First-principles data

Within PBEsol ΔSCF on r2SCAN+rVV10 geometries, a C atom (bonded to 3 H and C; one of 2 alike) of intact adsorbed acetylacetone (enol) on clean GaN(10$\bar{1}$0) (coverage 1.01 per nm²) (remark: not checked against measurements; at best metastable, as a reacted form is lower) is found to have a core-level shift of C 1s with respect to the C bonded to 3 H and C in gaseous acetylacetone, averaged over 2 such atoms of -1.49 eV.

A C atom (in C4H10AlO; bonded to H, O and 2 C) of the adsorbed product of the step O-H* + AlMe2(OiPr) → O-AlMe(OiPr)* + CH4 on α-Al$_2$O$_3$(0001) chlorinated to 5.1 terminal Cl and 5.1 bridging OH per nm² (coverage 0.73 per nm²) was studied in r2SCAN ΔSCF on r2SCAN+rVV10 geometries (remark: not checked against measurements; the product may have lower forms), where its E$_B$(C 1s) − E$_B$(C 1s of C bonded to H, O and 2 C in gaseous AlMe2(OiPr)) equals 1.05 eV, its initial-state part of the C 1s shift (relative to C bonded to H, O and 2 C in gaseous AlMe2(OiPr)) equals 1.97 eV and its screening (final-state) part of the C 1s binding-energy shift vs. C bonded to H, O and 2 C in gas-phase dimethylaluminum isopropoxide equals -0.92 eV.

A C atom (in C2H5Zn; bonded to 3 H and C) of the adsorbed product of the step ZnEt2 → ZnEt* + Et* on W(110), with half a layer of O in threefold hollows (2×1) (coverage 0.88 per nm²) was studied in PBEsol ΔSCF on r2SCAN+rVV10 geometries (remark: not checked against measurements; the product may have lower forms), where its C 1s CLS (reference: C bonded to 3 H and C in gas-phase Et2Zn, work function φ of the adsorbate-free surface added) equals -0.96 eV.

Within PBEsol ΔSCF on r2SCAN+rVV10 geometries, a C atom (in C12H14Y; bonded to H, 2 C and Y; one of 8 alike) of the adsorbed product of the step O-H* + Y(MeCp)3 → O-Y(MeCp)2* + MeCpH on (101)-oriented α-cristobalite SiO$_2$ with a single-silanol surface concentration of 4.9 × 10¹⁴ cm⁻² (coverage 0.61 per nm²) (remark: not checked against measurements; the product may have lower forms) is found to have a core-level C 1s binding-energy shift (relative to C bonded to H, 2 C and Y in gaseous Y(MeCp)3, C-C 1.41 Å, C-Y 2.72 Å) of -0.19 eV.

A C atom (in C4H10AlO; bonded to 3 H and Al) of the adsorbed product of the step O-H* + AlMe2(OiPr) → O-AlMe(OiPr)* + CH4 on hydroxyl-covered m-HfO$_2$($\bar{1}$11) with terminal OH at 2.3/nm², bridging OH at 2.3/nm² and H$_2$O at 2.3/nm² (coverage 0.76 per nm²) was studied in PBEsol ΔSCF on r2SCAN+rVV10 geometries (remark: not checked against measurements; the product may have lower forms), where its C 1s photoelectron binding-energy shift ΔE$_b$, taking C bonded to 3 H and Al in gaseous Me2Al(O-i-Pr) as zero equals -0.98 eV.

Within HSE06 ΔSCF on r2SCAN+rVV10 geometries, a C atom (bonded to 3 H and Al; one of 2 alike) of intact adsorbed AlMe2(OiPr) on bare monoclinic ZrO2(-111) (coverage 0.75 per nm²) (remark: not checked against measurements) is found to have a C 1s photoelectron binding-energy shift ΔE$_b$, taking C bonded to 3 H and Al in gaseous Me2Al(O-i-Pr) as zero of -1.00 eV.

Within RPBE ΔSCF on r2SCAN+rVV10 geometries, a C atom (in a molecule with no bond to the surface; bonded to H and 2 C; one of 2 alike) of intact adsorbed pyrrole on bare Cu(111) (coverage 1.14 per nm²) (remark: not checked against measurements; a charge-transfer final state, so the main line may lie higher) is found to have a core-level C 1s binding-energy shift (relative to C bonded to H and 2 C in gaseous pyrrole, after adding the adsorbate-free surface's work function) of -0.63 eV.

Within PBEsol ΔSCF on r2SCAN+rVV10 geometries, a C atom (bonded to H and 2 C) of intact adsorbed HfCp(NMe2)3 on bare (111)-oriented iridium surface (coverage 0.98 per nm²) (remark: not checked against measurements; partly dissociated, with a bond stretched by over 18%) is found to have a core-level C 1s binding-energy shift (relative to C bonded to H, 2 C and Hf in gaseous HfCp(NMe2)3, after adding the adsorbate-free surface's work function) of -0.45 eV.

A C atom (bonded to H and 2 C) of intact adsorbed acetylacetone (enol) on fluorinated anatase TiO$_2$ (101), terminal F density 5.2 nm⁻², bridging F density 5.2 nm⁻² (coverage 0.86 per nm²) was studied in r2SCAN ΔSCF on r2SCAN+rVV10 geometries (remark: not checked against measurements; a bond of the surface opens), where its C 1s CLS vs. gaseous acetylacetone (C site bonded to H and 2 C) equals 1.21 eV, its initial-state part of the C 1s shift (relative to C bonded to H and 2 C in gaseous Hacac) equals 2.42 eV and its final-state (screening) part of the C 1s shift (relative to C bonded to H and 2 C in gaseous Hacac) equals -1.21 eV.

Within r2SCAN ΔSCF on r2SCAN+rVV10 geometries, a C atom (in C4H10Ga; bonded to 3 H and C; C-C 1.54 Å) of the adsorbed product of the step O-H* + GaEt3 → O-GaEt2* + C2H6 on hydroxylated β-Ga2O3(010), with 5.8 terminal OH and 5.8 bridging OH per nm² (coverage 0.73 per nm²) (remark: not checked against measurements; the product may have lower forms) is found to have a C 1s BE shift from TEGa vapor (reference atom: C bonded to 3 H and C) of -0.80 eV, an initial-state part of the C 1s shift (relative to C bonded to 3 H and C in gaseous GaEt3) of 0.26 eV and a ΔE$_{FS}$(C 1s) relative to C bonded to 3 H and C in gaseous GaEt3 of -1.06 eV.

A C atom (bonded to 2 H and 2 C; one of 2 alike) of intact adsorbed (benzene)(1,3-cyclohexadiene)ruthenium on bare (110)-oriented molybdenum surface (coverage 0.89 per nm²) was studied in RPBE ΔSCF on r2SCAN+rVV10 geometries (remark: not checked against measurements; partly dissociated, with a bond stretched by over 18%), where its core-level C 1s binding-energy shift (relative to C bonded to 2 H and 2 C in gaseous Ru(C6H6)(chd), after adding the adsorbate-free surface's work function) equals -0.30 eV.

A C atom (in C6H17HfN2O; bonded to 3 H and C; one of 2 alike) of the adsorbed product of the step O-Hf(NEtMe)3* + H2O → O-Hf(NEtMe)2(OH)* + HNEtMe (earlier: Hf(NEtMe)4 binds at O-H and loses NEtMe as HNEtMe) on amorphous InGaZnO$_4$ bearing 6.9 OH groups per square nanometer (coverage 0.86 per nm²) was studied in HSE06 ΔSCF on r2SCAN+rVV10 geometries (remark: not checked against measurements; one small patch, and a learned potential made the glass; the surface is metastable, as it has a lower form; the product may have lower forms), where its ΔBE(C 1s) vs. C bonded to 3 H and 1 C in Hf(NEtMe)4(g) equals -1.10 eV.

Within PBEsol ΔSCF on r2SCAN+rVV10 geometries, a C atom (in C7H7O; bonded to H and 2 C; one of 5 alike) of reacted benzaldehyde (turned into C7H7O (with H from the slab, on Si)) on Si0.5Ge0.5(100)-(2×1), with one H on each dimer atom (coverage 0.82 per nm²) (remark: not checked against measurements; one random arrangement of the alloy; other products may be lower) is found to have a core-level C 1s binding-energy shift (relative to C bonded to H and 2 C in gaseous benzaldehyde, a mean over 5 such atoms) of -1.56 eV.

A C atom (in C4MoO4; bonded to O and Mo) of reacted Mo(CO)6 (split into C4MoO4 (on Ti), C (on Ti), O (on Ti) and CO (on Ti)) on bare (0001)-oriented titanium surface (coverage 0.84 per nm²) was studied in r2SCAN ΔSCF on r2SCAN+rVV10 geometries (remark: not checked against measurements; other products may be lower), where its C 1s core-level shift (work function of the adsorbate-free surface added) with respect to C bound to O and Mo in gaseous molybdenum hexacarbonyl equals -3.38 eV, its initial-state part of the C 1s shift (relative to C bonded to O and Mo in gaseous hexacarbonylmolybdenum, after adding the adsorbate-free surface's work function) equals -0.63 eV and its final-state (screening) part of the C 1s shift (relative to C bonded to O and Mo in gaseous hexacarbonylmolybdenum, after adding the adsorbate-free surface's work function) equals -2.75 eV.

A C atom (bonded to H, 2 C and Ru; C-C 1.42 to 1.44 Å, C-Ru 2.20 Å; one of 4 alike) of intact adsorbed Ru(EtCp)2 on bare Ge(100) p(2×2) surface with tilted dimers (coverage 0.78 per nm²) was studied in r2SCAN ΔSCF on r2SCAN+rVV10 geometries (remark: not checked against measurements; partly dissociated, with a bond stretched by over 18%), where its core-level C 1s binding-energy shift (relative to C bonded to H, 2 C and Ru in gaseous Ru(EtCp)2, a mean over 4 such atoms) equals 0.10 eV, its initial-state part of the C 1s shift (relative to C bonded to H, 2 C and Ru in gaseous Ru(EtCp)2, a mean over 4 such atoms) equals 1.85 eV and its final-state (screening) part of the C 1s shift (relative to C bonded to H, 2 C and Ru in gaseous Ru(EtCp)2, a mean over 4 such atoms) equals -1.75 eV.

Within HSE06 ΔSCF on r2SCAN+rVV10 geometries, a C atom (in C5H3F6O2; bonded to H, O and 2 C) of reacted hexafluoroacetylacetone (enol) (turned into C5H3F6O2 (with H from the slab, on Si)) on Si(110) surface with each outermost Si atom capped by one H atom (coverage 0.80 per nm²) (remark: not checked against measurements; other products may be lower) is found to have a change in carbon 1s binding energy from that of carbon bonded to O and 2 C in gaseous hexafluoroacetylacetone at heavy-atom distances of 1.23, 1.43 and 1.54 Å of -2.59 eV.